Simulation summary

Formula & Space group & System & Functional & Remark & Result \\
\hline
amorphous InGaZnO4 of low density (4.75 g/cm³) & - & O atom (bonded to 4 Zn; 3.39 Å from the defect) at an O vacancy (charge 0; the missing O was bonded to 1 In and 3 Zn; nearest metals Zn at 1.6 Å, In at 1.6 Å, Zn at 2.3 Å, Zn at 3.0 Å and Zn at 3.1 Å) & r2SCAN meta-GGA & not checked against measurements; a learned potential made the glass; includes a lasting rearrangement of the glass; with the core hole its sign may differ & initial-state ΔBE(O 1s) vs. the O mean in the defect-free film 0.07 eV; defect-induced initial-state shift in the O 1s binding energy of the same atom 0.04 eV \\
β-Ga2O3 & C2/m & C on O's site next to interstitial H, charge 0, spin 1/2, on the O site with 3 Ga at a mean 1.91 Å, about Cs symmetry, nucleus: Ga with 4 O at 1.83 to 1.87 Å, 3.51 Å from the atom with the most spin, mean of 2 alike & PBEsol on HSE06 geometries & this charge is never the stable one; the sign means little, as η is near 1 & ⁶⁹Ga nuclear quadrupole coupling eQV_zz/h 13.3 MHz \\
the aqueous cleavage of the Si-Si bond of Si(BH3⁻)(SiH3)(OH)-SiH3 (a cluster model of silicon with boron) by OH⁻ & - & 3 further explicit waters, etchant at 1 mol/L, associative path & LC-ωPBE-D3(BJ)/SMD//B3LYP-D4 & this method missed its lab check; continuum solvation is poor at so high a charge & Gibbs energy of activation at 25 °C taken as the largest increase from the reactants or any preceding minimum 86.4 kJ/mol; base-10 logarithm of the per-bond Eyring rate in s⁻¹ at 25 °C and an etchant concentration of 1 mol L⁻¹ -2.3 \\
monoclinic HfO2 & P21/c & P on O's site, on the O site with 4 Hf neighbours at a mean 2.20 Å, net spin 1 μB at charge +4 and 0 μB at charge +3 & DD-r2SCAN & it has rearranged away from the named sites; one charge is never the lowest (negative U); such values missed their lab check & spectral width of the emission at T = 0 K (e⁻ capture, initial q = +4) 0.50 eV \\
V_O in a-In-Ga-Zn-O (In:Ga:Zn = 4:2:3) & - & Fermi level at the conduction band edge, relative to ½O$_2$ & HSE06 (relaxed in HSE06) & a learned potential made the glass; not checked against measurements & inter-sample standard deviation of the lowest formation energy plus the long-range migration barrier, charge state +2 0.18 eV \\
amorphous SiO2 with 4.1 OH per nm² & - & reaction O-H* + WCl5 → O-WCl4* + HCl at a full inhibitor layer of bis(dimethylamino)dimethylsilane (bound by SiMe2(NMe2)2 + H* → SiC4H12N* + C2H7N; 2.1 per nm²), 1.45 nm² cell & optB88-vdW//r2SCAN+rVV10 & not checked against measurements; an unconfirmed saddle; one patch of a glass that a learned potential made; the slab has a lower form & E$_{TS}$ relative to the separated reactants -0.09 eV; reaction barrier from the adsorbed state 1.04 eV; E$_{TS}$(inhibited) − E$_{TS}$(uninhibited), each at its best site 0.46 eV \\
monoclinic P21/c Hf$_{0.5}$Zr$_{0.5}$O$_2$ with 6.25% cation-site Y doping and 1.56% of O sites vacant for charge compensation & - & lattice-matched to the polar phase's (001) plane under +2% biaxial strain, own minimum-energy orientation, cation disorder from a single Hf$_{15}$Zr$_{15}$Y$_2$O$_{63}$ SQS & r2SCAN+rVV10 & not checked against measurements & mean static dielectric constant at fixed strain 18.1; clamped out-of-plane static permittivity, with the long and twofold axes both in the film plane 20.2; ⟨ε$_∞$⟩ 4.62; smallest eigenvalue of the static ε$_r$ tensor at zero strain change 15.6; intermediate principal low-frequency dielectric constant at constant strain, ionic plus electronic 18.4; greatest principal value of the static relative permittivity tensor at zero strain change 20.2 \\
gas-phase dissociative ionization e⁻ + ZnMe(SMe) → ZnMe + SMe⁺ + 2 e⁻ & - & - & PBE0-D3(BJ)//ωB97X-D3(BJ) & not checked against measurements & thermodynamic threshold energy at 0 K 12.42 eV \\
polar orthorhombic (Pca21) Hf$_{0.5}$Zr$_{0.5}$O$_2$ with Y on 12.5% of the cation sites and compensating vacancies on 3.12% of the O sites & - & zero stress, one Hf$_{14}$Zr$_{14}$Y$_4$O$_{62}$ special quasirandom structure (SQS) & GGA-PBEsol & not checked against measurements & Hill-averaged bulk modulus 202 GPa; G$_{VRH}$ 85 GPa \\
2-atom ruthenium cluster on an unsupported MoS$_2$ monolayer with one out of 16 upper-layer S atoms missing & - & lowest-lying isomer found, unreacted with the support & HSE06+D3(BJ)//r2SCAN+rVV10 & the same calculation in r2SCAN+rVV10 missed its lab check; each separated part has a vacancy of its own; the program warned about an electronic state & E$_b$ = [n E$_{adatom}$/slab − E$_{cluster}$/slab − (n − 1) E$_{slab}$]/n -0.86 eV; energy to remove one atom from the cluster as an isolated adatom -1.72 eV \\
Ta(NtBu)(NEt2)3 adsorbed on hydroxylated anatase TiO2(001), with 4.7 terminal OH per nm² & - & undissociated, 0.39 molecules/nm² & RPBE-D3//r2SCAN+rVV10 & not checked against measurements; the real surface's reconstruction is left out; at best metastable, as a reacted form is lower in r2SCAN+rVV10 & adsorption energy (negative if bound) -1.48 eV \\
the reaction CHCHCHCC* → CHCHCC* + CH* on Cu(111) & - & - & r2SCAN+rVV10//rev-vdW-DF2 & the same calculation in rev-vdW-DF2 missed its lab check & activation energy from the adsorbed reactant 1.65 eV \\
gaseous MgI2 & - & name: magnesium diiodide & ωB97M-V//ωB97X-D3(BJ) & - & vertical ionization energy 9.72 eV \\
NH$_2$* on Ru(10-15) & - & surface cell area 1.35 nm² & RPBE//rev-vdW-DF2 & a forced packing, past saturation & average formation energy per adsorbate with respect to NH$_3$ and H$_2$ gases, 16.2 adsorbates/nm² 0.76 eV \\
third transition state in the aqueous cleavage of the Hf-O bond of Hf(OH)3-OHf(OH)3 (a cluster model of HfO2) by F⁻ & - & 1 further explicit water, etchant at 1 mol/L, a path on which the metal first binds the new group; at this point: Hf-O breaks & B3LYP-D4/C-PCM & - & Hf-O bond distance (bond to the leaving group) 2.881 Å; magnitude of the unstable-mode frequency 86 cm^-1 \\
clean Mo(110) & - & GaCl3 adsorbed on a full inhibitor layer of aniline (bound by aniline → C6H6N* + ½ H2; 2.6 per nm²), less one molecule per cell,, 1.54 nm² supercell & r2SCAN+rVV10 & - & closest Cl···Mo contact, Cl of the molecule to Mo of the surface 2.69 Å; minimum interatomic distance between Ga of the adsorbed molecule and N of the inhibitor layer 1.94 Å; h(Ga) of the precursor above the uppermost heavy atom of the unperturbed layer 1.4 Å; net Bader charge of the adsorbed molecule -0.22 e \\
gas-phase reaction IrCp(CO)(py) → IrCp(CO) + pyridine & - & py: pyridine & PBE0-D3(BJ) & not checked against measurements; a ground state's spin is unsure & bond dissociation enthalpy at 298 K 175.4 kJ/mol; reaction entropy at 298 K and 1 bar 185 J/(mol K) \\
a-In-Ga-O (cation ratio In:Ga = 1:5) & - & O atom (neighbours Ga at 1.82 Å (which has 4 O), Ga at 1.88 Å (4 O), Ga at 2.04 Å (4 O); 2.3 Å from the defect) at an O vacancy (charge 0; the missing O was bonded to 3 Ga; nearest metals Ga at 1.5 Å, Ga at 1.6 Å, Ga at 2.2 Å, Ga at 3.5 Å and Ga at 3.9 Å) & HSE06 on r2SCAN geometries & such values missed their lab check; a learned potential made the glass; the sign means little, as η is near 1 & ¹⁷O quadrupolar coupling constant C_Q -5.23 MHz; η (EFG) 1 \\
amorphous In-Ga-Zn-O (In:Ga:Zn = 5:1:6) & - & O atom (bonded to 3 In and 1 Zn at 2.05 to 2.18 Å), pristine structure from quench run 1 & r2SCAN meta-GGA & such values missed their lab check; a learned potential made the glass & ¹⁷O quadrupolar coupling constant C_Q -1.75 MHz; η (EFG) 0.78 \\
cyclo[C(CCH$_3$)CCHCHCH]* → cyclo[C(CCH$_3$)CCCHCH]* + H* on Ni/Si-terminated NiSi(111) & - & - & RPBE//rev-vdW-DF2 & - & activation energy from the adsorbed reactant 0.88 eV \\
bare Ge(100), with buckled dimers (p(2×2)) & - & reaction GeH4 → GeH3* + H*, 1.28 nm² cell, gas at 10 Pa & transition-state theory on HSE06-D3(BJ)//r2SCAN+rVV10 & r2SCAN+rVV10 missed its lab check on sticking probabilities; a by-product's leaving isn't counted; a lower path may exist; the product can fall back, so it assumes a further step that takes 1 s & log10 of the site-normalized net reaction rate in s⁻¹ at 150 °C, with competing channels neglected -1.0; log10 of the site-normalized net reaction rate in s⁻¹ at 250 °C, with competing channels neglected -0.5; log10 of the site-normalized net reaction rate in s⁻¹ at 350 °C, with competing channels neglected -0.1; log10 of the site-normalized net reaction rate in s⁻¹ at 450 °C, with competing channels neglected -0.5 \\
clean W(110) & - & HfCl4 adsorbed on a full inhibitor layer of p-toluidine (bound by toluidine → C7H8N* + ½ H2; 2.0 per nm²), 1.48 nm² supercell & r2SCAN+rVV10 & - & minimum interatomic distance between Cl of the adsorbed molecule and H of the inhibitor layer 2.29 Å; minimum interatomic distance between Hf of the adsorbed molecule and C of the inhibitor layer 2.28 Å; h(Hf) of the precursor above the uppermost heavy atom of the unperturbed layer 2.0 Å; net Bader charge of the adsorbed molecule -0.32 e \\
gaseous In(NH2)3 & - & name: triamidoindium & ωB97M-V//ωB97X-D3(BJ) & - & E(cation, optimized) − E(cation, neutral geometry) -0.69 eV \\
cubic InP & F-43m & vacancy on the indium sublattice, spin-1/2 defect with charge -2 in a roughly C_3v configuration & HSE06 hybrid DFT & - & integrated spin density summed over all In sites 0.04 electrons; integrated spin density summed over all P sites 0.96 electrons \\
V_O defect in the interface region of SiO$_2$ on Si(111) & - & site in the amorphous SiO$_2$ film, 5.1 Å off interface 2, CN = 2 (Si) & r2SCAN meta-GGA & one site in one model; shallow levels aren't counted & thermodynamically stable charge state across the entire band gap of Si 0.00 e \\
two-atom system of uncharged Al and Ag in free space & - & unrestricted formalism, lowest electronic state obtained & scalar-relativistic r2SCAN & - & spin-squared expectation value ⟨S²⟩ at 1.1 Å 2.01; spin-squared expectation value ⟨S²⟩ at 1.2 Å 2.01; spin-squared expectation value ⟨S²⟩ at 1.3 Å 2.02; spin-squared expectation value ⟨S²⟩ at 1.4 Å 2.02; spin-squared expectation value ⟨S²⟩ at 1.5 Å 0.00; spin-squared expectation value ⟨S²⟩ at 1.6 Å 0.00 \\
gaseous SnH3(NH2) & - & name: amidotrihydridotin & ωB97M-V without VV10//ωB97X-D3(BJ) & - & permanent dipole moment (PDM) 1.01 D \\
amorphous In-Ga-Zn oxide (In:Ga:Zn = 5:1:3) & - & In atom (bonded to 6 O at 2.09 to 2.40 Å), defect-free, quenched sample 4 & HSE06 on r2SCAN geometries & such values missed their lab check, which had only other elements; a learned potential made the glass & C_Q(¹¹⁵In) -308 MHz \\
Rh & Fm-3m & under a constant hydrostatic pressure of 8 GPa, in tension along [111], other stresses relaxed, stress and strain counted from the hydrostatic state & r2SCAN meta-GGA & run without spin, though a magnetic state lies lower at the highest stress; past the first instability in r2SCAN & enthalpy per atom at 25% tensile strain relative to zero strain 696.9 meV/atom; enthalpy per atom at 27.5% tensile strain relative to zero strain 786.0 meV/atom \\
gaseous Rh(NMe2) & - & name: (dimethylamido)rhodium & r2SCAN-D4//ωB97X-D3(BJ) & the singlet is spin-contaminated, so the true gap is probably about twice this & ΔE(triplet → singlet) excluding zero-point energy 0.19 eV \\
distorted form of the adsorbate-free c-TaN(100) surface & - & surface Ta atom (bonded to 5 N, and to Cl of the adsorbate; 0.5 Å below the adsorbate-free surface's top heavy atom) beside reacted HCl (split into Cl (on Ta) and H (on Ta)), at a coverage of 0.65/nm² & r2SCAN on r2SCAN+rVV10 geometries & the thin slab distorts; the surface is metastable, as it has a lower form; other products may be lower & Ta Bader charge (ground state) 2.05 e; Bader charge on core-ionised Ta, counting the hole's positive charge 1.54 e \\
the gas-phase dissociative electron attachment e⁻ + InF3(C2H4) → InF3⁻ + C2H4 & - & - & r2SCAN-D4//ωB97X-D3(BJ) & not checked against measurements & thermodynamic threshold energy at 0 K -1.76 eV \\